1. Na2Mg(H2P2O7)2·4H2O [P21/m]: r2SCAN+rVV10 electron effective mass m* (in-plane) 0.54 mₑ, n-type DOS effective mass 0.53 mₑ, CB effective density of states at 300 K 9.7e+18 cm⁻³, energy of the next conduction band above the lowest one 1.01 eV, hole effective mass parallel to the layers 47 mₑ, m_dh* 16 mₑ
2. half-Heusler TiIrSb [F4̄3m, No. 216]: r2SCAN shifted to the HSE06 gap zero-frequency electronic refractive index 3.79, optical dielectric constant 14.4, real refractive index (589 nm) 4.52, direct-transition absorption onset at α = 1 × 10⁴ cm⁻¹ 2.54 eV, computed absorption onset energy minus bandgap 0.85 eV, direct-transition absorption onset at α = 10 × 10⁴ cm⁻¹ 2.62 eV
3. RbAgPuTe₂S [P2₁/m, No. 11]: r2SCAN+rVV10 Pu spin moment magnitude (with SOC) 4.15 Bohr magnetons
4. BiReO₄(OH)₂ [P1, No. 1]: HSE06 computed energy band gap 3.45 eV
5. Sb₂S₃ [C2/m, No. 12]: r2SCAN+rVV10 shifted to the HSE06 gap refractive index at 589 nm for light polarized almost perpendicular to the bc plane 3.25, refractive index (589 nm, 3° from c) 3.74, index of refraction for b-polarized light (589 nm) 3.81 [experimental value: Sb2S3 (Pnma): refractive index 3.308 (at 1550 nm, crystalline state, ellipsometry)]
6. Cu(BF₄)F [P4/n, No. 85]: HSE06 computed energy band gap 4.83 eV
7. C₇H₁₆AgN₃O₄ [P1̄, No. 2]: r2SCAN+rVV10 shifted to the HSE06 gap zero-frequency electronic refractive index 1.68, optical dielectric constant 2.82, real refractive index (589 nm) 1.70, long-wavelength refractive-index anisotropy 0.096, optical anisotropy Δn (589 nm) 0.103, Abbe number V_d 49
8. FeIn(AsO4)2 [I-4m2]: HSE06 size of the largest magnetic moment inside any iron atomic sphere 4.17 Bohr magnetons
9. Co₂Ir [C2/m, No. 12]: r2SCAN density of states at the Fermi level 0.83 per eV per atom
10. PtCuAl₃ [P2₁/m, No. 11]: r2SCAN ΔE_f -0.59 eV/atom
11. Y₂Ir₃Ge [P6₃/mmc, No. 194]: r2SCAN imaginary part of the interband dielectric function at 0.5 eV 68, imaginary part of the interband dielectric function at 0.75 eV 41, imaginary part of the interband dielectric function at 1 eV 37, imaginary part of the interband dielectric function at 1.25 eV 36, imaginary part of the interband dielectric function at 1.5 eV 23, imaginary part of the interband dielectric function at 2 eV 17
12. CsAuCmTe₃ [Cmcm, No. 63]: r2SCAN+rVV10 E_form (SOC) -1.039 eV/atom, density of states at the Fermi energy including spin-orbit interaction 0.43 per eV per atom